PBEsol predicts that InAg₂Zr in P4mm, #99 has a lowest zone-centre optic mode frequency (negative when imaginary) of 95.29 cm-1.
SevenNet-l3i5+D3(BJ) (machine-learned potential) gives Ruddlesden-Popper Ba2ZrO4 in I4/mmm a lowest zone-centre optic mode frequency (negative when imaginary) of 77.78 cm-1.
SevenNet-0 (machine-learned potential) gives cubic perovskite barium ruthenate in Pm-3m, #221 a lowest zone-centre optic mode frequency (negative when imaginary) of 113.7 cm-1.
r2SCAN gives ZnIrBa₂O₆ in Fm-3m, #225 (ε_biax = +1% in the (001) plane) (remark: not the ground state) a lowest zone-centre optic mode frequency (negative when imaginary) of 110.0 cm-1.
r²SCAN+D3(BJ)-ATM predicts that 2H-CuYO₂ in P6₃/mmc, #194 has a lowest zone-centre optic mode frequency (negative when imaginary) of 37.15 cm-1, a mean clamped-ion dielectric constant of 4.651, a long-wavelength index of refraction (isotropic average) of 2.157 and a birefringence (ne − no) of -0.158.
PBEsol gives AgSr₂As in R-3m, #166 a lowest zone-centre optic mode frequency (negative when imaginary) of 63.78 cm-1, an orientation-averaged phonon thermal conductivity at room temperature of 0.848 W/(m·K), a κph(300 K) perpendicular to the c axis of 0.912 W/(m·K), a c-axis component of the lattice thermal conductivity tensor at room temperature of 0.721 W/(m·K) and a mean phonon thermal conductivity κph at room temperature, excluding phonon-isotope scattering of 0.849 W/(m·K).
PBEsol gives Ga3AlPAs3 in R3m (+2.4% biaxial strain in the (11-20) plane, other dimensions held) a lowest zone-centre optic mode frequency (negative when imaginary) of 50.53 cm-1.
PBEsol predicts that YCuSrSe₃ in P2₁/m, #11 has a lowest zone-centre optic mode frequency (negative when imaginary) of 49.44 cm-1.
HSE06 gives Au₃Pt in P4/mmm, #123 a lowest zone-centre optic mode frequency (negative when imaginary) of 62.79 cm-1.
LDA gives K4SiGeP4 in I222 a lowest zone-centre optic mode frequency (negative when imaginary) of 76.47 cm-1.
PBEsol gives ZrScTe in P4/nmm, #129 a lowest zone-centre optic mode frequency (negative when imaginary) of 86.06 cm-1, an ab-plane electron-phonon resistivity at room temperature of 22.76 μΩ cm, a phonon contribution to the c-axis resistivity at room temperature of 88.03 μΩ cm, an electron-phonon interaction constant lambda of 0.446 and a mean free path le of conduction electrons at room temperature of 6.059 nm.
SevenNet-0+D3(BJ) (machine-learned potential) gives ErCsS₂ in R-3m, #166 a lowest zone-centre optic mode frequency (negative when imaginary) of 55.38 cm-1.
HISS predicts that ZnSrSeO₅ in C2/c, #15 has a lowest zone-centre optic mode frequency (negative when imaginary) of 42.58 cm-1.
PBEsol predicts that HfOTe in P4/nmm, #129 has a lowest zone-centre optic mode frequency (negative when imaginary) of 71.62 cm-1, an orientation-averaged phonon thermal conductivity at room temperature of 8.676 W/(m·K), a κph(300 K) perpendicular to the c axis of 12.49 W/(m·K), a c-axis component of the lattice thermal conductivity tensor at room temperature of 1.052 W/(m·K) and a mean phonon thermal conductivity κph at room temperature, excluding phonon-isotope scattering of 8.817 W/(m·K).
PET-OMat-S (machine-learned potential) gives V₂Se₃ in R-3c, #167 (remark: not the ground state) a lowest zone-centre optic mode frequency (negative when imaginary) of -46.78 cm-1.
PBEsol gives NiZrHfS₄ in Cm, #8 ((001) plane strained biaxially by +2%, remaining dimensions unchanged) a lowest zone-centre optic mode frequency (negative when imaginary) of 96.66 cm-1.
PBEsol predicts that Pt₂V in I4/mmm, #139 has a lowest zone-centre optic mode frequency (negative when imaginary) of 110.0 cm-1.
PBEsol predicts that Y₃CdC in Pm-3m, #221 has a lowest zone-centre optic mode frequency (negative when imaginary) of 85.48 cm-1.
PET-OMat-S (machine-learned potential) gives AlGa₂PSb₂ in I-4m2, #119 (with the lattice vectors of Ga₂AlAsSb₂) a lowest zone-centre optic mode frequency (negative when imaginary) of 15.10 cm-1.
rVV10 gives bismuth sulfoiodide in C2/m, #12 a lowest zone-centre optic mode frequency (negative when imaginary) of 36.19 cm-1.
PBEsol gives B19 PtV (+1.5% axial strain in the [001] direction) a lowest zone-centre optic mode frequency (negative when imaginary) of 94.19 cm-1.
r2SCAN gives HfZn₂O₄ in Cmmm, #65 a lowest zone-centre optic mode frequency (negative when imaginary) of 72.12 cm-1.
MACE-MPA-0 (machine-learned potential) predicts that TiTa₂Si₃C₆ in P3m1, #156 (sheared by +3.6% between the [0001] and [11-20] axes) has a lowest zone-centre optic mode frequency (negative when imaginary) of 48.04 cm-1.
HSEsol gives MgTi2O4 in Fd-3m (+2% uniaxial strain along [001]) a lowest zone-centre optic mode frequency (negative when imaginary) of 21.24 cm-1.